DFT results

r²SCAN with semicore states predicts that an O atom (bonded to 1 In, 1 Ga and 2 Zn at 1.87 to 2.09 Å) in InGaZnO₄ (amorphous, low density, 5.24 g/cm³) (defect-free, melt-quenched sample 6) (remark: such values missed their lab check; a learned potential made the glass) has a quadrupole coupling C_Q of ¹⁷O of 3.24 MHz.